Crystal  Space group  System  Functional  Remark  Result
missing Al atom near the interface of an Al₂O₃ film on Al₀.₂₅Ga₀.₇₅N(0001)  -  d = 0.8 Å from interface 1 into Al₀.₂₅Ga₀.₇₅N, (0001) Ga-face of Al₀.₂₅Ga₀.₇₅N abutting Al₂O₃, NN: 3 N + 1 O  hybrid DFT (HSE06)  one site in one model; this method missed its lab check  optical (vertical) defect level for charge -2 → -3, referenced to the valence band edge of Al₀.₂₅Ga₀.₇₅N 3.23 eV; Franck-Condon shift in the final state of the -2 → -3 charge transition 0.84 eV; optical (vertical) defect level for charge -3 → -2, referenced to the valence band edge of Al₀.₂₅Ga₀.₇₅N 1.72 eV; Franck-Condon shift in the final state of the -3 → -2 charge transition 0.66 eV; mass-weighted structural difference between the equilibrium geometries in charge states -2 and -3 1.6 amu^½ Å
hydrogen interstitial (H_i) in amorphous SnO₂  -  charge +1, hydroxyl O bonded to Sn at 2.03 and 2.03 Å, next O at 1.4 Å from H  DFT (r2SCAN)  a learned potential made the glass; this method's wavenumbers just missed their lab check  O-H stretching mode frequency (harmonic) 2213 cm⁻¹; O-H bond length 1.045 angstrom; Bader charge of the hydrogen atom 0.65 e
transition state for gas-phase ligand exchange between NbF₅ and In(CH₃)₃ to give Nb(CH₃)F₄ and In(CH₃)₂F  -  elementary reaction 2 of 2 in the spin-singlet route  ωB97X-D3(BJ)  -  separation of the indium and fluorine atoms between which the reaction forms a bond 2.12 angstrom; indium-fluorine bond order from Mayer analysis for the bond that the reaction forms 0.36
F⁻-induced Si-Ge bond rupture with NH₄⁺ present in the SiH(GeH₃)₂-GeH₃ cluster model of SiGe in aqueous media  -  with 3 extra water molecules treated explicitly, 1 mol L⁻¹ preassembled etchant, via an associative pathway  ωB97M-V/SMD//B3LYP-D4  this method missed its lab check; ωB97M-V's barriers for Ge and SiGe are far above those from measured etch rates  effective activation Gibbs energy at 25 °C (maximum rise above the lowest preceding minimum, reactants included) 93.2 kJ mol⁻¹; common logarithm of the transition-state theory (TST) rate per bond per second with 1 molar pre-associated etchant at 25 °C -3.5
c-Si  -  Pt(Si)-Cᵢ, total magnetic moment 1 μB for q = +1 and 0 μB for q = 0, metastable configuration at q = +1  DFT (r2SCAN)  the same atoms are lower as another defect; the spin is unsure; such barriers missed their lab check, and real ones can be far lower  electron capture barrier from Marcus theory (initial charge state +1) 1.80 eV; ΔEb for hole capture, q = 0 (classical, from potential energy curves along the configuration coordinate) 0.01 eV; activation barrier for capture of a hole at charge 0, Marcus model 0.01 eV
amorphous indium-zinc oxide (1:2 In:Zn)  -  O atom (neighbours Zn at 1.91 Å (which has 4 O), Zn at 1.98 Å (5 O), In at 2.07 Å (6 O), Zn at 2.12 Å (5 O)), quenched sample no. 2, free of defects, convolved with a 1 eV broadening function, energies calibrated on the observed peak of ZnO  r2SCAN with a full core hole  such values missed their lab check; a learned potential made the glass  O K-edge absorption threshold (taken at a cross-section of 0.25 Mb) 532.12 eV; center of gravity of the O K-edge absorption from 528 to 548 eV 538.66 eV; energy of the 1st of 2 peaks in the oxygen K-edge X-ray absorption spectrum 533.8 eV; energy position of oxygen K-edge XANES peak 2 of 2 537.3 eV
Si DB backed by three Si atoms near the Si(001)/HfSiO₄ interface  -  0.6 Å into the Si from interface 1, the upper (001) face of Si against HfSiO4, total charge 0, reaction: Si-H → H in one of that atom's back bonds  DFT (r2SCAN)  one path at one site in one model; only H's modes are counted, with one too many at the saddle; the same calculation in HSE06 missed its lab check  change in forward barrier height due to zero-point energy, for hydrogen -0.044 eV; ΔZPE of the forward barrier for D -0.031 eV; ΔZPE of the reverse barrier with hydrogen -0.030 eV; ZPVE correction to the reverse reaction barrier with D -0.021 eV; ΔZPE of reaction for H -0.015 eV; reaction-energy shift from zero-point motion for ²H -0.010 eV
amorphous indium-gallium oxide (3:1 In:Ga)  -  In atom (neighbours O at 2.11, 2.14, 2.27, 2.28 and 2.37 Å; H at 1.84 Å; nearest metal Ga at 3.30 Å; 1.84 Å from the defect) at interstitial H (charge -1; as H on metal; nearest metals In at 1.8 Å, In at 2.1 Å, In at 2.8 Å, In at 2.9 Å and In at 3.5 Å)  HSE06 ΔSCF on r2SCAN geometries  not checked against measurements; a learned potential made the glass; usually not the lowest form at this charge; without the cell's charged background, about 0.2 eV higher per unit of positive charge  In 3d XPS binding energy shift vs. the mean over In atoms in the defect-free film -0.03 eV
an extra Ga atom in amorphous Ta4N5  -  relaxed from the largest voids, mean over sites  RPBE on r2SCAN geometries  the same calculation in r2SCAN missed its lab check; a learned potential made the glass; some hops end in hardly any well; other atoms move most in some hops; some hops don't start from their lowest state; single hops understate the barrier to diffusion  energy barrier of the most facile single hop 1.05 eV
reaction Zr(CH₃C(CH₂)CH₃)I3* → ZrI₃* + CH₃C(CH₂)CH₃* on Al-terminated D023-ZrAl₃(110)  -  -  harmonic transition-state theory on rev-vdW-DF2  this method missed its lab check on barriers; only an estimate, as no saddle converged  log₁₀ of the forward rate constant kf (s⁻¹) at 200 °C 3.9; log₁₀ of the forward rate constant kf (s⁻¹) at 300 °C 5.8; log₁₀ of the forward rate constant kf (s⁻¹) at 400 °C 7.2; log10 of the site-normalized backward rate constant in s⁻¹ at unit coverages, 300 °C 7.4
amorphous form of In₂O₃  -  sample 7, generated by quenching, no defect introduced  LAK ΔSCF on r2SCAN geometries  such values missed their lab check; a learned potential made the glass  change in the mean O 1s − In 3d binding energy difference relative to crystalline In₂O₃ -0.14 eV
HfO₂ on InGa₃Zn₂O₈ (both amorphous)  -  O atom (bonded to 1 Zn at 1.98 Å and 2 Hf at 1.98 to 2.08 Å; 2.8 Å from the defect's centre; 1.0 Å into the amorphous HfO2 from the interface) at an O vacancy with added 2 F (charge 0; 1.4 Å into the amorphous InGa3Zn2O8 from the interface) in a stack  HSE06 ΔSCF  atoms' shifts narrowly missed their lab check; one small model of the interface; includes a wider rearrangement of the stack  change in the same atom's O 1s binding energy on introducing the defect -0.49 eV
beta-SiC  -  point defect Co(Si), 3C polytype, charge -1, spin 2, about D2d symmetry, nucleus: Si with 4 C at 1.88 to 1.89 Å, 6.16 Å from the atom with the most spin, mean of 4 alike  hybrid DFT (HSE06)  the isotropic part lacks core polarization  isotropic hyperfine interaction with the ²⁹Si nucleus -0.43 MHz; anisotropic ²⁹Si hyperfine constant b (A∥ = a + 2b) -0.14 MHz
2H-MoS2 (P63/mmc) with Br on 1% of the S sites (3.7×10²⁰ cm⁻³)  -  bulk layered crystal, periodic array of neutral dopants, at the undoped r2SCAN+rVV10 lattice, site symmetry m, no spin-orbit coupling  r2SCAN on r2SCAN+rVV10 geometries  not checked against measurements; another form is close in energy, and other methods may prefer it  percentage contribution of bromine to the conduction band minimum (CBM) 1.9 %; conduction band edge spin splitting (minority minus majority) -0.009 eV
an intermediate of the gas-phase protolysis SiH(N(CH3)2)3 + HI → SiHI(N(CH3)2)2 + HN(CH3)2  -  singlet, whose only reacting bonds are the old Si-N and the new H-N  PW6B95-D3(BJ)//ωB97X-D3(BJ)  not checked against measurements  enthalpy relative to the separated reactants at 298 K -60.2 kJ mol⁻¹
amorphous gallium-zinc oxide (1:1 Ga:Zn)  -  O atom (bonded to 2 Ga and 2 Zn; 3.10 Å from the defect) at an O vacancy holding two H (charge +2; as one H on metal and a hydroxyl; the missing O was bonded to 2 Ga and 1 Zn; nearest metals Ga at 1.7 Å, Ga at 1.9 Å, Zn at 2.3 Å, Zn at 2.7 Å and Ga at 3.4 Å)  DFT (r2SCAN)  such values missed their lab check; a learned potential made the glass; the sign means little, as η is near 1  nuclear quadrupole coupling constant C_Q of ¹⁷O -2.83 MHz; quadrupole asymmetry parameter η 0.94
BN  F-43m  Be(B)-Be(B), in the q = 0 charge state  DFT (r2SCAN)  such values missed their lab check; the ground state's spin is unsure  initial-state N 1s core-level shift ΔEB with respect to the perfect crystal for the atom at 1.1 Å from the defect centre -1.00 eV; initial-state N 1s core-level binding-energy shift relative to the perfect crystal, averaged over 4 atoms 2.1 Å from the defect center -1.20 eV; initial-state N 1s BE shift vs. pristine bulk (one atom at 2.8 Å from the defect center, lower-valued of 2 distinct environments there) -0.49 eV; initial-state N 1s core-level binding energy shift relative to the pristine crystal for an atom 2.8 Å from the defect center (higher value of 2 inequivalent site types at that distance) -0.41 eV
wurtzite AlN  P6₃mc  Zn(Al)-V(N), net charge +1, electron spin 1/2, roughly Cs local symmetry  hybrid DFT (HSE06)  -  total spin population on the Al atoms 0.59 electrons; total spin population on the N atoms 0.28 electrons; total spin population on the Zn atoms 0.12 electrons
amorphous In-Zn oxide (In:Zn = 5:1)  -  O atom (bonded to 3 In; to 3 In and 1 Zn without the defect; 1.59 Å from the defect) at interstitial H (charge +1; as a hydroxyl; nearest metals In at 2.6 Å, In at 2.6 Å, In at 2.6 Å, In at 2.8 Å and Zn at 2.8 Å)  HSE06 on r2SCAN geometries  such values missed their lab check; a learned potential made the glass; includes a lasting rearrangement of the glass  nuclear quadrupole coupling constant C_Q of ¹⁷O -2.73 MHz
a-Ta₂O₅ with OH coverage of 4.7 nm⁻²  -  C atom (in C6H15O3Ti; bonded to H, O and 2 C; one of 2 alike) of the adsorbed product of the step O-Ti(OiPr)3* + H2O → O-Ti(OH)(OiPr)2* + iPrOH (earlier: Ti(OiPr)4 binds at O-H and loses OiPr as iPrOH), adsorbed at a surface density of 0.79 × 10¹⁴ per cm²  HSE06 ΔSCF on r2SCAN+rVV10 geometries  its lab check passed, but had no case like this; one small patch, and a learned potential made the glass; the surface is metastable, as it has a lower form; the product may have lower forms  BE(C 1s) relative to E_vac of the surface prior to adsorption (single-line experimental calibration) 290.88 eV
bilayer of BiTeI (Te-Bi-I from the bottom) in AbC AcB stacking  -  stacking listed bottom to top, anions in uppercase  r2SCAN+rVV10  not checked against measurements  electrostatic potential of the top vacuum region relative to the bottom one -792.0 mV; electron transfer between the layers (positive when the upper layer gains electrons) 0.79 ×10¹² cm⁻²
amorphous In-Ga-Zn oxide (In:Ga:Zn = 1:1:4)  -  O atom (neighbours Ga at 1.82 Å (which has 4 O), Zn at 1.90 Å (3 O), Zn at 1.95 Å (4 O); 3.13 Å from the defect) at an O vacancy (charge 0; the missing O was bonded to 3 Zn; nearest metals Zn at 1.6 Å, Zn at 1.7 Å, Zn at 2.1 Å, Zn at 3.0 Å and Zn at 3.0 Å), 1 eV broadening, energy scale calibrated to ZnO's measured peak  LAK with a full core hole on r2SCAN geometries  not checked against measurements; a learned potential made the glass  O K-edge absorption intensity at the top of peak 1 of 3 (as a cross section) 0.94 Mb; absolute height of the 2nd of 3 peaks in the oxygen K-edge absorption spectrum 0.56 Mb; photoabsorption cross-section σ at the 3rd of 3 O K-edge peaks 0.54 Mb
Mo₂C  Pbcn  Cl bound to the Mo vacancy, Cl in a Mo vacancy surrounded by 3 Mo and 4 C, C host atoms displaced from ideal sites, vacancy creation included, Cl supplied from Cl₂ gas, removed Mo to pure Mo  DFT (r2SCAN)  not checked against measurements  solution energy without ZPE correction 3.37 eV; heat of solution with zero-point correction 3.42 eV
zinc blende ZnS  -  point defect Kᵢ  DFT (r2SCAN)  -  QTAIM charge of the K atom with the defect in the +1 charge state 0.66 e